Simulation summary

formula; space group; case; method; result
CuSnZn2O4; Imm2; at 4 GPa; rev-vdW-DF2; "lattice constant a 5.519 Å; lattice constant b 5.520 Å; lattice constant c 7.116 Å; density 5.775 g/cm³; mean distance to the nearest neighbour 2.007 Å; shortest distance from O to its first shell of neighbours 1.964 Å"
TiAgCuAl; F-43m; -; GGA-PBEsol; formation energy -0.2 eV per atom